Computed values

Q: What does PBE give for the (100) surface plane of ZrSiSe (zirconium silicon selenide) (P4/nmm) (t_film = 9.0 Å) (remark: doubtful: it includes the strain energy of another functional's geometry)?
A: The surface energy is 1.55 J/m2.

Task: estimate the HSE06@PBE result for a sheet of Si4H (with Br for the outermost H).
Answer: computed band gap 1.47 eV

Task: estimate the PBE result for S_Sb in Al1 In1 Sb2 (P-4m2) (site fraction 1/16) (remark: doubtful).
Answer: substitution energy -0.38 eV

Q: What does PBE give for Sb_Ge in Bi2 Ge1 O5 (Cmc21) (site fraction 1/4)?
A: The net spin moment of the cell is 1 μB and the largest spin moment on one atom is 0.485 μB.